Computed values

## In2HfF6 (P-3m1, No. 164)
r²SCAN, with faces that a learned potential relaxed and DFT didn't results
formation energy of a 5 nm particle, from slabs that a learned potential relaxed and DFT didn't: -3.050 eV per atom

## PbCuO2 (Imma)
r²SCAN, with faces that a learned potential relaxed and DFT didn't results
formation energy of a 5 nm particle, from slabs that a learned potential relaxed and DFT didn't: -0.879 eV per atom

## Zr3GeO8 (I-42m, No. 121)
r²SCAN, with faces that a learned potential relaxed and DFT didn't results
formation energy of a 5 nm particle, from slabs that a learned potential relaxed and DFT didn't: -3.117 eV per atom

## stannite Cu2ZnSiTe4 (I-42m), face: (1 1 0)
r²SCAN+rVV10, with faces that a learned potential relaxed and DFT didn't results
formation energy of a 5 nm particle, from slabs that a learned potential relaxed and DFT didn't: -0.096 eV per atom